Calculated properties

When an isolated pair of neutral B and C atoms (lowest electronic state found) is calculated with scalar-relativistic r²SCAN, the HOMO energy at 0.25 Å is -3.00 eV, the HOMO energy at 0.3 Å is -3.52 eV, the HOMO energy at 0.35 Å is -4.06 eV, the HOMO energy at 0.4 Å is -4.59 eV, the HOMO energy at 0.45 Å is -5.09 eV and the HOMO energy at 0.5 Å is -5.54 eV.
We ran scalar-relativistic r²SCAN on an isolated pair of neutral O and Ti atoms (lowest electronic state found) and found that its HOMO energy at 0.9 Å is -2.87 eV, its HOMO energy at 1 Å is -2.92 eV, its HOMO energy at 1.1 Å is -2.92 eV, its HOMO energy at 1.2 Å is -3.14 eV, its HOMO energy at 1.3 Å is -3.48 eV and its HOMO energy at 1.4 Å is -3.89 eV.
We ran scalar-relativistic r²SCAN on the isolated neutral C–Tc diatomic system (lowest of the calculated electronic states) and found that its HOMO energy at 0.45 Å is -3.49 eV, its HOMO energy at 0.5 Å is -3.42 eV, its HOMO energy at 0.6 Å is -3.43 eV, its HOMO energy at 0.7 Å is -3.52 eV, its HOMO energy at 0.8 Å is -2.78 eV and its HOMO energy at 0.9 Å is -3.19 eV.
When the isolated neutral Sr–Zr diatomic system (lowest of the calculated electronic states) is calculated with scalar-relativistic r²SCAN, the HOMO energy at 1.3 Å is -4.04 eV, the HOMO energy at 1.4 Å is -3.75 eV, the HOMO energy at 1.5 Å is -3.22 eV, the HOMO energy at 1.6 Å is -2.85 eV, the HOMO energy at 1.8 Å is -2.50 eV and the HOMO energy at 2 Å is -2.49 eV.
When the isolated neutral Ni–Os diatomic system (lowest of the calculated electronic states) is calculated with scalar-relativistic r²SCAN, the HOMO energy at 1.4 Å is -4.04 eV, the HOMO energy at 1.5 Å is -4.52 eV, the HOMO energy at 1.6 Å is -4.33 eV, the HOMO energy at 1.8 Å is -3.80 eV and the HOMO energy at 2 Å is -3.62 eV.
When an isolated pair of neutral Si and V atoms (lowest electronic state found) is calculated with scalar-relativistic r²SCAN, the HOMO energy at 0.45 Å is -3.86 eV, the HOMO energy at 0.5 Å is -4.36 eV, the HOMO energy at 0.6 Å is -4.79 eV, the HOMO energy at 0.7 Å is -4.00 eV, the HOMO energy at 0.8 Å is -3.91 eV and the HOMO energy at 0.9 Å is -3.44 eV.
When an isolated pair of neutral N and Pd atoms (lowest electronic state found) is calculated with scalar-relativistic r²SCAN, the HOMO energy at 0.15 Å is -5.69 eV, the HOMO energy at 0.2 Å is -5.19 eV, the HOMO energy at 0.25 Å is -5.26 eV, the HOMO energy at 0.3 Å is -5.41 eV, the HOMO energy at 0.35 Å is -5.35 eV and the HOMO energy at 0.4 Å is -5.21 eV.
When the isolated neutral Ar–Y diatomic system (lowest of the calculated electronic states) is calculated with scalar-relativistic r²SCAN, the HOMO energy at 0.6 Å is -2.83 eV, the HOMO energy at 0.7 Å is -2.37 eV, the HOMO energy at 0.8 Å is -2.69 eV, the HOMO energy at 0.9 Å is -3.09 eV, the HOMO energy at 1 Å is -3.85 eV and the HOMO energy at 1.1 Å is -3.25 eV.